Within optPBE-vdW, the (101) surface of MgLa2Cu2 [P4/mbm] (7.0 Å film) is found to have a near-Fermi-level density of states (DOS, window half-width ≈ 0.2 eV) of 1.101 states/eV per atom.

The (110) face of Fe4Co3Pd [I4_1/amd, no. 141] (slab thickness = 6.1 Å) was studied in r2SCAN meta-GGA, where its net magnetization equals 2.22 μB/atom.

CaCuO2 [Cmmm] was studied in PET-OMat-S (machine-learned potential), where its V/N equals 12.4 Å³/atom.

The (010) face of V6Mo2Mn [C2/m, no. 12] (slab thickness = 4.3 Å) was studied in GGA-PBEsol, where its electron work function equals 4.71 eV.